{"compound": "saddle point for breaking the Nb-O bond of the NbO(OH)2-ONbO(OH)2 cluster (Nb2O5 model) by the OH⁻ anion in water", "system": "3 further explicit waters, etchant at 1 mol/L, hydrolysis; at this point: Nb-O breaks", "method": "ωB97M-V/SMD//B3LYP-D4", "Nb-O WBO (bond to leaving group)": 0.07}